Calculated properties

Rh4SbSn (Cmcm) by DFT (r2SCAN) → density 11.31 g/cm³, energy above competing phases 36 meV/atom, cohesive energy 4.91 eV/atom, states at Fermi level 0.71 per eV per atom
beta-arsenic tritelluride (R-3m) by r2SCAN+D4 → elongation of the equilibrium shape 1, flatness of the equilibrium shape 1.59, share of the equilibrium shape on its main form of face 32 %, mean surface energy of the equilibrium shape 0.22 J/m², formation energy of a 5 nm particle 0.067 eV per atom, sphericity of the equilibrium shape 0.91
Ba3O9Ti4 (C2) by r2SCAN+U → shear modulus 61 GPa, Young's modulus 158 GPa
MgNi4O8 (R-3m), (0001) slab by r2SCAN+U (remark: with the H2O split) → adsorption energy of H2O on a metal or metalloid ion -1.89 eV, adsorption energy of H2O on a metal or metalloid ion less that of NH3 -0.12 eV